First-principles data

DD-PBE0 on HSE06 geometries gives Hf on Si's site next to a vacancy of O in alpha-quartz SiO2 (P3221) (charge +1, spin 1/2, about C1 symmetry, nucleus: O with 2 Si at 1.59 to 1.65 Å, 1.59 Å from the atom with the most spin) (remark: this charge is never the stable one) an isotropic hyperfine interaction with the oxygen-17 nucleus of -59.8 MHz, an A_dip(¹⁷O) (A∥ = A_iso + 2A_dip) of -12.5 MHz, a ¹⁷O quadrupolar coupling constant C_Q of -5.27 MHz and a net spin within the atom's Voronoi cell of 0.077 electrons.
r2SCAN ΔSCF gives the Ge–F complex (Ge_Zr–F_O) in monoclinic ZrO2 (P2_1/c) (charge +1, on the O site with 3 Zr at 2.05 to 2.16 Å, atom: F with 2 Zr at 2.20 to 2.27 Å, 1 Ge at 2.39 Å and 5 O at 2.60 to 2.80 Å, part of the defect) (remark: such values missed their lab check, which had only other elements) a F 1s BE shift referenced to the fluorine-on-oxygen defect with charge +1 of -0.91 eV, a F 1s initial-state CLS vs. F_O (q = +1) of -0.70 eV and a final-state component of the F 1s CLS (vs. F_O with q = +1) of -0.21 eV.
As measured, AuIn2 (Fm-3m) has a = 6.515 Å (fluorite type). DFT-PBEsol gives AuIn2 (Fm-3m) a lattice parameter a of 6.539 Å.
PBEsol (partly with r2SCAN force constants) + T-matrix and Boltzmann transport predicts that Zr substituting for Ga in wurtzite GaN (q = +1, n_def = 1 × 10²⁰ cm⁻³, no scattering by free carriers) (remark: the same calculation in r2SCAN missed its lab check on dopants that give free carriers; from a small supercell, whose images affect the defect strongly) has a mean rate of pure mass-difference scattering of phonons by defects at 1 THz of 0.0048 ns⁻¹, a mean rate of pure mass-difference scattering of phonons by defects at 1.5 THz of 0.026 ns⁻¹, a mean rate of pure mass-difference scattering of phonons by defects at 2 THz of 0.093 ns⁻¹, a mean rate of pure mass-difference scattering of phonons by defects at 3 THz of 0.73 ns⁻¹, a mean rate of pure mass-difference scattering of phonons by defects at 4 THz of 6.0 ns⁻¹ and a mean rate of pure mass-difference scattering of phonons by defects at 6 THz of 7.6 ns⁻¹.
PBE0-D3(BJ)/SMD//B3LYP-D4 predicts that HF2⁻-mediated Ga–N bond breaking with NH4⁺ participation in the GaN model compound Ga(OH)2(H2O)-NHGa(OH)2(H2O) in water (extra explicit H2O: 3, etchant: 1 mol/L, preassociated, pathway: metal binds incoming ligand first) (remark: this method missed its lab check; includes the metal's uptake of water; the metal may hold too few waters; forms with a further bridge, which can be much lower, were left out) has a Gibbs energy change ΔG for forming the prereaction complex from the separated reactants at 25 °C of -18.7 kJ mol⁻¹, a Gibbs free energy of the first transition state (Ga-F bond formation) relative to the separated reactants at 25 °C of 10.1 kJ mol⁻¹, a Gibbs free energy of the first intermediate (bond intact, new non-water ligand on the metal) relative to the separated reactants at 25 °C of -30.5 kJ mol⁻¹, a G_rel(TS2) at 25 °C (Ga–F bond making, isolated reactants = 0) of -4.6 kJ mol⁻¹, a G(INT2) − G(separated reactants) at 25 °C (bond intact, new non-aqua ligand on the metal) of -37.0 kJ mol⁻¹ and a G_rel of the 3rd TS (Ga-N bond-breaking step, T = 25 °C, zero at isolated reactants) of 12.5 kJ mol⁻¹.
scalar-relativistic r2SCAN gives an isolated pair of neutral S and W atoms (lowest electronic state found, spin-unrestricted) a difference between the numbers of majority- and minority-spin electrons at 0.25 Å of 0.00, a difference between the numbers of majority- and minority-spin electrons at 0.3 Å of 2, a difference between the numbers of majority- and minority-spin electrons at 0.35 Å of 2, a difference between the numbers of majority- and minority-spin electrons at 0.4 Å of 0.00, a difference between the numbers of majority- and minority-spin electrons at 0.45 Å of 0.00 and a difference between the numbers of majority- and minority-spin electrons at 0.5 Å of 0.00.
rev-vdW-DF2 on r2SCAN+rVV10 geometries gives the reaction Si-C + HBr → Si-Br + H-C of one molecule with one Si-C bond in non-crystalline SiCN hydrogenated to 39 at.% H (cell formula Si36N22C28H54) (site selected as typical, Si–C distance 1.87 Å, first shell of 1 N and 3 C for the attacked Si, 2 H and 2 Si for the leaving C, Si–C–neighbor angles 105°, 113°, 117°) (remark: not checked against measurements; the glass is a bond-switching model) a reactant complex energy with respect to the isolated molecule and the empty glass of -0.44 eV.
LAK ΔSCF on r2SCAN geometries predicts that a Zn atom (with a share of the trapped electrons; neighbours O at 1.92, 1.93 and 2.03 Å; nearest metal In at 2.65 Å; 4.23 Å from the defect) at interstitial H (charge -1; as a hydroxyl; nearest metals Ga at 2.5 Å, Zn at 2.6 Å, Zn at 2.7 Å, In at 2.7 Å and Zn at 2.8 Å) in amorphous InGaZnO4 quenched at 270 K/ps (remark: not checked against measurements; a learned potential made the glass; it may ionize in a larger cell; metals trap two of the electrons, and in HSE06 such forms are almost never as stable as charge +1; includes a lasting rearrangement of the glass; without the cell's charged background, about 0.2 eV higher per unit of positive charge) has a Zn 2p core-level shift (CLS) from the mean Zn binding energy in the pristine film of -0.60 eV.
HSE06 on r2SCAN+rVV10 geometries predicts that a 180° domain wall on the (100) plane of Pca2_1 Hf0.5Zr0.5O2 (with the tetragonal pattern reversed and the polar layers in register, cations ordered in planes that alternate along c, at +2% biaxial strain across the polar axis) (remark: not checked against measurements) has a calculated energy band gap (of a single domain, on the supercell's k-mesh) of 5.59 eV, a calculated energy band gap (with the walls, on the supercell's k-mesh) of 5.51 eV, an E_VBM − E_VBM(single domain) of 0.03 eV and an E_c − E_c(single domain) of -0.05 eV.
harmonic transition-state theory on r2SCAN+rVV10//rev-vdW-DF2 predicts that the elementary step Mo(OH)* + * → Mo* + OH* on Mo(111) (remark: the same calculation in rev-vdW-DF2 missed its lab check on barriers) has a log10(k_f/s⁻¹) at 200 °C of 5.2, a log10(k_f/s⁻¹) at 300 °C of 6.6, a log10(k_f/s⁻¹) at 400 °C of 7.6 and a log10 of the reverse reaction rate per site in s⁻¹ at unit coverages and 300 °C of 9.6.
BEEF-vdW on rescaled rev-vdW-DF2 geometries gives one Ta atom replacing one Si atom 1.5 Å under the Si-terminated (011) face of IrSi (shortest axis b, longest axis c) (remark: the same calculation in rev-vdW-DF2 missed its lab check on pure metals; a whole plane shifted sideways, so it may depend on the slab's size; reference state: a whole plane shifted sideways, so it may depend on the slab's size) an E_seg (vs. equivalent site 4.5 Å deep, negative when this site is preferred) of 0.03 eV.
r2SCAN+rVV10 gives the reaction SiHCl3(g) → SiHCl2* + Cl* (dissociative adsorption) at two bonded surface atoms (bare Si and bare Si) on otherwise H-terminated Si(110) (cell cross-section 1.25 nm² parallel to the surface) (remark: not checked against measurements) an adsorption energy of the reactant before it reacts (negative values mean binding) of -0.37 eV and a reaction energy from separated reactants to product of -2.38 eV.